First-principles data

- zircon-type HfSiO4, N_O–B_Si center, charge +3, spin 1/2, about C1 symmetry, nucleus: O with 1 N at 1.17 Å and 2 Hf at 2.43 to 2.59 Å, 1.17 Å from the atom with the most spin: r2SCAN on HSE06 geometries (remark: in a test radical the isotropic part was over 25% off the all-electron value) ¹⁷O A_iso -19.5 MHz, A_dip(¹⁷O) (A∥ = A_iso + 2A_dip) -42.9 MHz
- cubic CoSi2 (space group Fm-3m), random distribution of Al on the Si sublattice, concentration 18% on the silicon sublattice, 12.1 per 100 sites overall: DFT (PBEsol) rms displacement u_rms of atoms from their lattice sites 0.05 Å, maximum principal strain across cells, referenced to the volume-matched perfect crystal, with an uncertainty of up to 2 percentage points 0.2 %